Simulation summary

With HSE12, we obtain for HgCu2Zr [Fm-3m, #225] a DOS within ~0.2 eV of E_F of 0.242 states/eV per atom and a mean Fermi speed of 7.345 10⁵ m/s.

Calculations on B2NAs [P-4m2, #115] (-1.6% [001] uniaxial strain) with CAM-B3LYP yield a calculated E_gap of 3.84 eV.